compound	space group	system	functional	remark	result
Rh$_{3}$Ag$_{2}$	R-3m, rhombohedral	-	SevenNet-l3i5 (machine-learned potential)	-	shear modulus (Hill average) 41.01 GPa; Young's modulus (Hill average) 113.5 GPa; elastic constant C11 239.9 GPa; elastic constant C12 136.3 GPa; elastic constant C13 111.7 GPa; elastic constant C33 261.0 GPa
Au$_{2}$Ag$_{6}$P	Immm, orthorhombic	-	PET-OMAD-S (machine-learned potential)	-	shear modulus (Hill average) 29.52 GPa; Young's modulus (Hill average) 81.94 GPa; Poisson's ratio (Hill average) 0.388; longitudinal speed of sound in a polycrystal 3.667 km/s; transverse speed of sound in a polycrystal 1.570 km/s; elastic Debye temperature 207.4 K
Al$_{2}$AsSb	R3m, rhombohedral	-	SevenNet-l3i5 (machine-learned potential)	-	shear modulus (Hill average) 23.11 GPa; Young's modulus (Hill average) 60.94 GPa; elastic constant C11 86.63 GPa; elastic constant C12 37.52 GPa; elastic constant C13 38.90 GPa; elastic constant C33 100.4 GPa
ZnSiO3	Amm2	-	SevenNet-0 (machine-learned potential)	-	shear modulus (Hill average) 42.96 GPa; Young's modulus (Hill average) 112.5 GPa; Poisson's ratio (Hill average) 0.309; longitudinal speed of sound in a polycrystal 6.653 km/s; transverse speed of sound in a polycrystal 3.497 km/s; elastic Debye temperature 490.5 K
HfZr2Se6	P-31c	-	PET-OMat-S+D3(BJ) (machine-learned potential)	-	shear modulus (Hill average) 28.99 GPa; Young's modulus (Hill average) 70.44 GPa; highest zone-centre vibration of the computed cell 257.0 cm⁻¹; energy relative to the P-31m order with 67% unlike pairs -0.058 meV/atom; Poisson's ratio (Hill average) 0.215
Fe3Pd3Pt2	Pmmm	-	EAM (force field)	-	shear modulus (Hill average) 61.98 GPa; Young's modulus (Hill average) 169.3 GPa; Poisson's ratio (Hill average) 0.366; longitudinal speed of sound in a polycrystal 4.646 km/s; transverse speed of sound in a polycrystal 2.135 km/s; elastic Debye temperature 301.6 K
Ti$_{3}$VAl$_{2}$N$_{2}$	P-3m1, trigonal	P-3m1 site ordering, fraction of unlike pairs = 17%	MACE-MPA-0 (machine-learned potential)	-	shear modulus (Hill average) 112.1 GPa; Young's modulus (Hill average) 276.4 GPa; highest zone-centre vibration of the computed cell 561.3 cm⁻¹; energy relative to the P3m1 order 0.577 meV/atom; Poisson's ratio (Hill average) 0.233; longitudinal speed of sound in a polycrystal 8.480 km/s
Sc$_{3}$Ti$_{2}$N$_{4}$	R-3m, rhombohedral	-	PET-OMAD-S (machine-learned potential)	-	shear modulus (Hill average) 85.05 GPa; Young's modulus (Hill average) 218.3 GPa; elastic constant C11 353.8 GPa; elastic constant C12 92.96 GPa; elastic constant C13 82.68 GPa; elastic constant C33 295.1 GPa
Ni$_{2}$AuSn	Amm2, orthorhombic	-	SevenNet-0 (machine-learned potential)	doubtful: it relaxed to a cell whose proportions differ from the given one's by over 8%	shear modulus (Hill average) 20.44 GPa; Young's modulus (Hill average) 57.98 GPa; Poisson's ratio (Hill average) 0.418; longitudinal speed of sound in a polycrystal 3.538 km/s; transverse speed of sound in a polycrystal 1.327 km/s; elastic Debye temperature 179.9 K
PtNi$_{2}$Si$_{6}$	I4/mmm, tetragonal	-	MACE-MPA-0 (machine-learned potential)	-	shear modulus (Hill average) 31.63 GPa; Young's modulus (Hill average) 88.62 GPa; elastic constant C11 192.7 GPa; elastic constant C12 118.2 GPa; elastic constant C13 128.2 GPa; elastic constant C33 205.5 GPa
TlSnSbBr$_{6}$	P312, trigonal	-	PET-OMAD-S (machine-learned potential)	-	shear modulus (Hill average) 3.90 GPa; Young's modulus (Hill average) 10.74 GPa; elastic constant C11 23.02 GPa; elastic constant C12 17.24 GPa; elastic constant C13 11.12 GPa; elastic constant C33 14.68 GPa
Y3HfZn2Al6	R3m	-	PET-OMat-S (machine-learned potential)	-	shear modulus (Hill average) 62.47 GPa; Young's modulus (Hill average) 149.6 GPa; elastic constant C11 167.4 GPa; elastic constant C12 39.04 GPa; elastic constant C13 41.49 GPa; elastic constant C33 162.8 GPa
Co4Pt4Ni	I4/mmm	-	EAM (force field)	-	shear modulus (Hill average) 59.96 GPa; Young's modulus (Hill average) 164.9 GPa; elastic constant C11 323.2 GPa; elastic constant C12 146.8 GPa; elastic constant C13 198.0 GPa; elastic constant C33 258.6 GPa
Zr$_{3}$ScPt$_{4}$Pd$_{8}$	I4/mmm, tetragonal	-	PET-OMat-S (machine-learned potential)	-	shear modulus (Hill average) 83.58 GPa; Young's modulus (Hill average) 216.7 GPa; elastic constant C11 258.8 GPa; elastic constant C12 146.5 GPa; elastic constant C13 132.7 GPa; elastic constant C33 255.3 GPa
Zr$_{5}$W$_{4}$	I4/mmm, tetragonal	-	PET-OMAD-S (machine-learned potential)	-	shear modulus (Hill average) 38.30 GPa; Young's modulus (Hill average) 104.5 GPa; elastic constant C11 188.7 GPa; elastic constant C12 95.77 GPa; elastic constant C13 96.92 GPa; elastic constant C33 197.6 GPa
AgTl$_{5}$	I4/mcm, tetragonal	-	PET-OMat-S (machine-learned potential)	-	shear modulus (Hill average) 3.57 GPa; Young's modulus (Hill average) 10.24 GPa; elastic constant C11 28.36 GPa; elastic constant C12 23.57 GPa; elastic constant C13 23.08 GPa; elastic constant C33 33.49 GPa